[r2SCAN meta-GGA] monoclinic FeCsSiO4 in #5: magnetization M = 0.00 μ_B/atom
[r2SCAN meta-GGA] monoclinic ScMg3N3 in #10: magnetization M = 0.00 μ_B/atom
[r2SCAN meta-GGA] GdZn3O4 in P-3m1 (remark: the magnetic order is undecided): magnetization M = 0.00 μ_B/atom
[r2SCAN+rVV10] Cr2Si in Pmmn: magnetization M = 0.00 μ_B/atom
[r2SCAN+rVV10] orthorhombic ScSbF6 in #40: magnetization M = 0.00 μ_B/atom
[r2SCAN meta-GGA] La5RuSn3 in P63/mcm: magnetization M = 0.00 μ_B/atom
[r2SCAN+rVV10] Na7BiSn2O10 in C2: magnetization M = 0.00 μ_B/atom
[r2SCAN meta-GGA] ErMo3 in P21/m (remark: 4f moments left out): magnetization M = 0.01 μ_B/atom
[r2SCAN meta-GGA] KCN in Cc: magnetization M = 0.00 μ_B/atom
[r2SCAN+rVV10] trigonal SnSc2Au2S4 in #164: magnetization M = 0.00 μ_B/atom
[r2SCAN meta-GGA] BaY2Mg2C3 in P4/mmm (remark: the magnetic order is undecided): magnetization M = 0.02 μ_B/atom
[r2SCAN meta-GGA] tetragonal CrTaTi in #91: magnetization M = 0.00 μ_B/atom
[r2SCAN meta-GGA] hexagonal RhInSrO4 in #186: magnetization M = 0.00 μ_B/atom
[r2SCAN meta-GGA] trigonal Ga2Co2Ge in #164: magnetization M = 0.00 μ_B/atom
[r2SCAN meta-GGA] cubic PtRhMg2 in #225: magnetization M = 0.00 μ_B/atom
[r2SCAN+rVV10] tetragonal InPdCoSc in #129 (remark: the magnetic order is undecided): magnetization M = 0.00 μ_B/atom